Calculated properties

PBE run on TiSiC2 in P63mc, +1.6% (11-20) biaxial strain, out-of-plane dimension fixed (remark: doubtful: the k-points may have missed a band edge, or a crossing of bands) finished: average electron effective mass = 0.74 m_e
r²SCAN run on Li2Sr6SbAsO12 in R-3 finished: average electron effective mass = 0.45 m_e
PBE+D3(BJ) run on K2NaCl3 in I4/mmm, -2% biaxial strain in the (001) plane finished: average electron effective mass = 0.44 m_e
PBE+D3(BJ) run on Si2N2O in Cmc21, under biaxial strain of +1% in the (001) plane finished: average electron effective mass = 0.45 m_e